Compound & Space group & System & Functional & Remark & Result \\
\hline
SiH₂Cl₂ on fluorinated anatase TiO₂(101) (5.2 terminal and 5.2 bridging F per nm²) & - & adsorbed without dissociation, 0.86/nm² & rev-vdW-DF2//r2SCAN+rVV10 & not checked against measurements & adsorption energy (negative if bound) -0.27 eV \\
CH₃C(CH₂)CH₃ ligand detachment from Rh(CH₃C(CH₂)CH₃)(CO)₂* to give Rh(CO)₂* and CH₃C(CH₂)CH₃* on the Al/Rh termination of RhAl(110) & - & - & rev-vdW-DF2 & this method puts whole depositions too far uphill & reaction energy E_rxn, non-interacting separate adsorbates 0.15 eV \\
ScAl₇N₈ & Cm, No. 8 & substitutional Zr on the Al site, alloy with ordered site occupancy, 2a crystallographic site with 4 adjacent nitrogen atoms, 1.91 Å away on average & r2SCAN & this charge state isn't settled & Zr–N nearest-neighbour bond length for charge -1 2.06 angstrom; off-centre displacement of the Zr atom at charge -1 0.19 angstrom \\
MoS2 & - & recoiling S atom, 2H polytype, bonded to 3 Mo, 150-atom cell at 0 K, at r2SCAN+rVV10's lattice, kicked about 3° off [000-1], 128° from pointing at a bonded neighbour, on a line that passes 0.2 Å from the Mo atom 4.7 Å ahead, one trajectory after a recoil of 8.29 eV & RPBE on r2SCAN geometries & not checked against measurements & stored energy E_stored of the displacement damage after structural relaxation 5.71 eV \\